ordered InTe0.6S0.4 (I4/mmm, No. 139), -4.5% axial strain along [100] at fixed cross-section by PBEsol => mean nearest-neighbor separation 2.817 Å, min. In–1NN distance 2.645 Å